Calculated properties

Formula	Case	Functional	Remark	Position of the +2/+1 level above the valence-band top of orthorhombic Hf₀.₅Zr₀.₅O₂ [eV]
an O vacancy near the interface of orthorhombic Hf0.5Zr0.5O2(100) on amorphous SiO2	1.9 Å into the amorphous SiO2 from interface 1	r2SCAN	one site in one model; a metastable level in HSE06; the defect moves or rebonds away from this site; a nearby site is lower; a lower state of another sort isn't counted; the same calculation in HSE06 missed its lab check	2.37